[r²SCAN+U] monoclinic La2NiGaO6 in P21/c, #14: theoretical min. direct gap = 0.81 eV